Crystal & Functional & Remark & Result \\
\hline
rock-salt PaN(110)/cubic CrN(100) contact & r2SCAN+rVV10 with HSE06 band edges & this method failed a lab check: a barrier's change between two metals on one substrate & electron barrier 0.44 eV; hole barrier 1.18 eV \\
P42/mnm RuO2(101) on P63/mmc CaIn2P2(0001) & r2SCAN+rVV10 with HSE06 band edges & this method failed a lab check: a barrier's change between two metals on one substrate & electron barrier 1.13 eV; hole barrier 0.01 eV \\
NbIr3 on InGaAs2(001) & r2SCAN with HSE06 band edges & this method failed its lab check & electron barrier 0.01 eV; hole barrier 0.51 eV \\
Bi(0001) on SrSnO3(001) (orthorhombic perovskite structure) & r2SCAN+rVV10 with HSE06 band edges & - & electron barrier 0.36 eV \\